1. gallium zinc oxide (amorphous, 1 Ga per 1 Zn), O atom (bonded to 1 Ga and 3 Zn; 3.27 Å from the defect) at an O vacancy (charge 0; the missing O was bonded to 2 Ga and 1 Zn; nearest metals Ga at 1.4 Å, Zn at 1.8 Å, Ga at 2.0 Å, Zn at 3.1 Å and Zn at 3.2 Å): r2SCAN (remark: such values missed their lab check; a learned potential made the glass) C_Q (e²qQ/h) of ¹⁷O -3.64 MHz, EFG tensor asymmetry 0.42
2. gallium zinc oxide (amorphous, 1 Ga per 5 Zn), O atom (bonded to 1 Ga and 2 Zn; 3.42 Å from the defect) at an O vacancy with one H 2.8 Å away (charge -1; as H on metal; the missing O was bonded to 1 Ga and 2 Zn; the metals nearest to the vacant site are Zn at 1.5 Å, Ga at 1.6 Å, Zn at 1.9 Å, Zn at 3.2 Å and Zn at 3.5 Å): r2SCAN (remark: such values missed their lab check; a learned potential made the glass; metals trap two of the electrons, and in HSE06 such forms are almost never as stable as charge +1) C_Q (e²qQ/h) of ¹⁷O 4.12 MHz, EFG tensor asymmetry 0.21
3. amorphous mixed oxide of indium, gallium and zinc in the atomic proportions 1:3:2, O atom (bonded to 1 Ga and 3 Zn; 2.65 Å from the defect) at interstitial H (charge -1; as H on metal; nearest metals Zn at 1.7 Å, Zn at 1.7 Å, Ga at 2.6 Å, Ga at 3.0 Å and Zn at 3.6 Å): r2SCAN (remark: such values missed their lab check; a learned potential made the glass; usually not the lowest form at this charge; the sign means little, as η is near 1) C_Q (e²qQ/h) of ¹⁷O -3.43 MHz, EFG tensor asymmetry 0.98
4. amorphous Ga-Zn oxide (Ga:Zn = 2:1), O atom (bonded to 1 Ga and 3 Zn; 2.44 Å from the defect) at an O vacancy holding two H (charge +2; as one H on metal and a hydroxyl; the missing O was bonded to 2 Ga and 1 Zn; nearest metals Ga at 1.7 Å, Zn at 2.0 Å, Ga at 2.5 Å, Zn at 2.9 Å and Ga at 3.1 Å): LAK on r²SCAN geometries (remark: such values missed their lab check; a learned potential made the glass; includes a lasting rearrangement of the glass) C_Q (e²qQ/h) of ¹⁷O 3.22 MHz
5. amorphous In-Ga-Zn oxide (In:Ga:Zn = 1:4:1), O atom (bonded to 3 Ga; 2.98 Å from the defect) at an O vacancy (charge 0; the missing O was bonded to 3 Ga; nearest metals Ga at 1.5 Å, Ga at 1.7 Å, Ga at 2.5 Å, Ga at 3.3 Å and Ga at 3.5 Å): LAK on r²SCAN geometries (remark: such values missed their lab check; a learned potential made the glass) C_Q (e²qQ/h) of ¹⁷O 4.47 MHz
6. indium zinc oxide (amorphous, 5 In per 1 Zn), O atom (bonded to 4 In at 2.12 to 2.43 Å), defect-free, quenched sample 4: HSE06 on r²SCAN geometries (remark: such values missed their lab check; a learned potential made the glass) C_Q (e²qQ/h) of ¹⁷O 1.76 MHz
7. indium zinc oxide (amorphous, 1 In per 3 Zn), O atom (bonded to 1 In and 3 Zn at 1.93 to 2.25 Å), defect-free, quenched sample 7: HSE06 on r²SCAN geometries (remark: such values missed their lab check; a learned potential made the glass) C_Q (e²qQ/h) of ¹⁷O -0.77 MHz
8. amorphous mixed oxide of indium, gallium and zinc in the atomic proportions 3:2:1, O atom (bonded to 3 In; 3.09 Å from the defect) at interstitial H (charge +1; as a hydroxyl; nearest metals Ga at 2.4 Å, In at 2.6 Å, Ga at 2.7 Å, Ga at 2.7 Å and In at 3.2 Å): HSE06 on r²SCAN geometries (remark: such values missed their lab check; a learned potential made the glass) C_Q (e²qQ/h) of ¹⁷O 5.90 MHz
9. amorphous In-Ga-Zn oxide (In:Ga:Zn = 3:1:1), O atom (bonded to 2 In and 2 Ga; 3.23 Å from the defect) at an O vacancy (charge +2; the missing O was bonded to 2 In and 1 Ga; nearest metals Ga at 1.8 Å, In at 2.0 Å, In at 2.5 Å, In at 3.4 Å and Zn at 3.5 Å): r2SCAN (remark: such values missed their lab check; a learned potential made the glass; includes a lasting rearrangement of the glass) C_Q (e²qQ/h) of ¹⁷O 3.98 MHz, EFG tensor asymmetry 0.43
10. amorphous mixed oxide of indium, gallium and zinc in the atomic proportions 3:1:2, O atom (bonded to 1 Ga and 2 Zn; 2.80 Å from the defect) at interstitial H (charge -1; as a hydroxyl; nearest metals Zn at 2.6 Å, In at 2.8 Å, Ga at 2.8 Å, In at 2.8 Å and Zn at 2.9 Å): r2SCAN (remark: such values missed their lab check; a learned potential made the glass; it may ionize in a larger cell; metals trap two of the electrons, and in HSE06 such forms are almost never as stable as charge +1) C_Q (e²qQ/h) of ¹⁷O 4.57 MHz, EFG tensor asymmetry 0.08
11. amorphous mixed oxide of indium, gallium and zinc in the atomic proportions 5:1:6, O atom (bonded to 2 In and 1 Zn; 3.76 Å from the defect) at interstitial H (charge +1; as a hydroxyl; nearest metals Zn at 2.5 Å, Zn at 2.5 Å, Zn at 2.5 Å, Zn at 2.6 Å and Zn at 2.8 Å): r2SCAN (remark: such values missed their lab check; a learned potential made the glass; includes a lasting rearrangement of the glass) C_Q (e²qQ/h) of ¹⁷O 4.46 MHz, EFG tensor asymmetry 0.80
12. amorphous In-Ga-Zn oxide (In:Ga:Zn = 2:1:3), O atom (bonded to 1 In and 2 Zn; 3.11 Å from the defect) at interstitial H (charge -1; as H on metal; nearest metals Zn at 1.7 Å, Zn at 1.8 Å, Zn at 1.9 Å, Ga at 3.5 Å and In at 3.5 Å): HSE06 on r²SCAN geometries (remark: such values missed their lab check; a learned potential made the glass; usually not the lowest form at this charge; includes a lasting rearrangement of the glass) C_Q (e²qQ/h) of ¹⁷O 4.68 MHz
13. gallium zinc oxide (amorphous, 1 Ga per 2 Zn), O atom (bonded to 1 Ga and 2 Zn at 1.80 to 1.95 Å), defect-free, quenched sample 7: HSE06 on r²SCAN geometries (remark: such values missed their lab check; a learned potential made the glass) C_Q (e²qQ/h) of ¹⁷O 5.17 MHz
14. amorphous Ga2O3 (a-Ga2O3), O atom (bonded to 3 Ga; 2.92 Å from the defect) at an O vacancy (charge 0; the missing O was bonded to 3 Ga; nearest metals Ga at 1.4 Å, Ga at 1.5 Å, Ga at 2.3 Å, Ga at 3.3 Å and Ga at 3.3 Å): r2SCAN (remark: such values missed their lab check; a learned potential made the glass) C_Q (e²qQ/h) of ¹⁷O 5.46 MHz, EFG tensor asymmetry 0.30
15. indium gallium oxide (amorphous, 2 In per 1 Ga), O atom (bonded to 4 In at 2.11 to 2.28 Å), defect-free, quenched sample 6: r2SCAN (remark: such values missed their lab check; a learned potential made the glass; the sign means little, as η is near 1) C_Q (e²qQ/h) of ¹⁷O 1.98 MHz, EFG tensor asymmetry 0.96
16. indium gallium oxide (amorphous, 1 In per 5 Ga), O atom (bonded to 1 In and 2 Ga at 1.85 to 2.33 Å), defect-free, quenched sample 7: r2SCAN (remark: such values missed their lab check; a learned potential made the glass) C_Q (e²qQ/h) of ¹⁷O 5.63 MHz, EFG tensor asymmetry 0.85
17. amorphous In2O3, O atom (bonded to 4 In at 2.08 to 2.36 Å), defect-free, quenched sample 5: r2SCAN (remark: such values missed their lab check; a learned potential made the glass) C_Q (e²qQ/h) of ¹⁷O -3.36 MHz, EFG tensor asymmetry 0.30
18. amorphous mixed oxide of indium, gallium and zinc in the atomic proportions 2:3:1, O atom (bonded to 2 Ga and 1 Zn; 2.95 Å from the defect) at interstitial H (charge -1; as H on metal; nearest metals Ga at 1.6 Å, Ga at 2.3 Å, Ga at 2.5 Å, Ga at 2.7 Å and Ga at 3.0 Å): r2SCAN (remark: such values missed their lab check; a learned potential made the glass; usually not the lowest form at this charge) C_Q (e²qQ/h) of ¹⁷O 3.28 MHz, EFG tensor asymmetry 0.47
19. indium gallium oxide (amorphous, 1 In per 1 Ga), O atom (bonded to 2 In and 2 Ga; to 2 In and 1 Ga without the defect; 2.73 Å from the defect) at interstitial H (charge -1; as H on metal; nearest metals Ga at 1.8 Å, In at 2.1 Å, In at 2.3 Å, In at 3.0 Å and Ga at 3.3 Å): HSE06 on r²SCAN geometries (remark: such values missed their lab check; a learned potential made the glass; usually not the lowest form at this charge) C_Q (e²qQ/h) of ¹⁷O 4.82 MHz
20. amorphous In-Ga-Zn oxide (In:Ga:Zn = 1:2:1), O atom (bonded to 2 In, 1 Ga and 1 Zn; 3.71 Å from the defect) at an O vacancy holding one H (charge -1; as H on metal; the missing O was bonded to 1 In, 1 Ga and 1 Zn; nearest metals Zn at 1.7 Å, Ga at 1.9 Å, In at 2.6 Å, Ga at 3.0 Å and Ga at 3.4 Å): r2SCAN (remark: such values missed their lab check; a learned potential made the glass; it may ionize in a larger cell; metals trap two of the electrons, and in HSE06 such forms are almost never as stable as charge +1) C_Q (e²qQ/h) of ¹⁷O 3.92 MHz, EFG tensor asymmetry 0.36
21. low-density a-InGaZnO4 (ρ = 5.53 g/cm³), O atom (bonded to 1 In, 1 Ga and 1 Zn; to 1 In, 1 Ga and 2 Zn without the defect; 3.11 Å from the defect) at an O vacancy with one H 2.2 Å away (charge -1; as H on metal; the missing O was bonded to 2 In and 1 Ga; the metals nearest to the vacant site are In at 1.4 Å, In at 1.9 Å, Ga at 2.9 Å, Zn at 3.0 Å and Ga at 3.1 Å): HSE06 on r²SCAN geometries (remark: such values missed their lab check; a learned potential made the glass; it may ionize in a larger cell; metals trap two of the electrons, and in HSE06 such forms are almost never as stable as charge +1) C_Q (e²qQ/h) of ¹⁷O 4.00 MHz
22. amorphous In-Ga-Zn oxide (In:Ga:Zn = 4:1:1), O atom (bonded to 3 In at 2.11 to 2.16 Å), defect-free, quenched sample 5: HSE06 on r²SCAN geometries (remark: such values missed their lab check; a learned potential made the glass) C_Q (e²qQ/h) of ¹⁷O 3.33 MHz
23. amorphous In-Ga-Zn oxide (In:Ga:Zn = 1:1:2), O atom (bonded to 2 In, 1 Ga and 1 Zn; 2.99 Å from the defect) at an O vacancy with one H 3.1 Å away (charge -1; as H on metal; the missing O was bonded to 1 In, 1 Ga and 2 Zn; the metals nearest to the vacant site are In at 1.7 Å, In at 2.1 Å, Zn at 2.2 Å, Ga at 2.7 Å and Zn at 3.2 Å): HSE06 on r²SCAN geometries (remark: such values missed their lab check; a learned potential made the glass; metals trap two of the electrons, and in HSE06 such forms are almost never as stable as charge +1; includes a lasting rearrangement of the glass) C_Q (e²qQ/h) of ¹⁷O -2.89 MHz
24. indium zinc oxide (amorphous, 2 In per 1 Zn), O atom (bonded to 3 In and 1 Zn; 3.61 Å from the defect) at an O vacancy holding two H (charge 0; as two H on metals; the missing O was bonded to 1 In and 2 Zn; nearest metals Zn at 2.0 Å, In at 2.1 Å, Zn at 2.3 Å, In at 3.4 Å and In at 3.4 Å): HSE06 on r²SCAN geometries (remark: such values missed their lab check; a learned potential made the glass; the sign means little, as η is near 1) C_Q (e²qQ/h) of ¹⁷O 0.52 MHz
25. amorphous Ga-Zn oxide (Ga:Zn = 5:1), O atom (bonded to 2 Ga and 1 Zn at 1.86 to 1.94 Å), defect-free, quenched sample 3: HSE06 on r²SCAN geometries (remark: such values missed their lab check; a learned potential made the glass) C_Q (e²qQ/h) of ¹⁷O 4.60 MHz
26. amorphous In-Ga oxide (In:Ga = 1:2), O atom (bonded to 1 In and 2 Ga at 1.87 to 2.19 Å), defect-free, quenched sample 6: r2SCAN (remark: such values missed their lab check; a learned potential made the glass) C_Q (e²qQ/h) of ¹⁷O 5.02 MHz, EFG tensor asymmetry 0.63
27. amorphous mixed oxide of indium, gallium and zinc in the atomic proportions 4:2:3, O atom (bonded to 1 In, 1 Ga and 1 Zn; 3.27 Å from the defect) at an O vacancy holding one H (charge -1; as H on metal; the missing O was bonded to 1 In, 1 Ga and 2 Zn; nearest metals Ga at 1.7 Å, Zn at 1.9 Å, Zn at 1.9 Å, In at 2.6 Å and Ga at 3.2 Å): LAK on r²SCAN geometries (remark: such values missed their lab check; a learned potential made the glass; metals trap two of the electrons, and in HSE06 such forms are almost never as stable as charge +1) C_Q (e²qQ/h) of ¹⁷O 4.09 MHz
28. indium gallium oxide (amorphous, 3 In per 1 Ga), O atom (bonded to 3 In; to 4 In without the defect; 3.48 Å from the defect) at an O vacancy (charge +2; the missing O was bonded to 2 In and 1 Ga; nearest metals In at 2.3 Å, Ga at 2.3 Å, In at 2.4 Å, Ga at 3.2 Å and In at 3.4 Å): HSE06 on r²SCAN geometries (remark: such values missed their lab check; a learned potential made the glass; includes a lasting rearrangement of the glass) C_Q (e²qQ/h) of ¹⁷O 4.66 MHz
29. indium zinc oxide (amorphous, 1 In per 1 Zn), O atom (bonded to 3 In and 1 Zn; 3.75 Å from the defect) at interstitial H (charge -1; as a hydroxyl; nearest metals Zn at 2.5 Å, Zn at 2.5 Å, In at 2.6 Å, In at 2.9 Å and In at 3.1 Å): r2SCAN (remark: such values missed their lab check; a learned potential made the glass; it may ionize in a larger cell; metals trap two of the electrons, and in HSE06 such forms are almost never as stable as charge +1; includes a lasting rearrangement of the glass) C_Q (e²qQ/h) of ¹⁷O -3.19 MHz, EFG tensor asymmetry 0.24
30. amorphous mixed oxide of indium, gallium and zinc in the atomic proportions 2:1:2, O atom (neighbours Ga at 1.87 Å (which has 4 O), Zn at 2.01 Å (5 O), In at 2.16 Å (5 O); 2.61 Å from the defect) at interstitial H (charge -1; as H on metal; nearest metals Zn at 1.6 Å, Ga at 1.8 Å, In at 2.8 Å, In at 3.1 Å and In at 3.3 Å): HSE06 on r²SCAN geometries (remark: such values missed their lab check; a learned potential made the glass; usually not the lowest form at this charge) C_Q (e²qQ/h) of ¹⁷O -4.77 MHz, EFG tensor asymmetry 0.87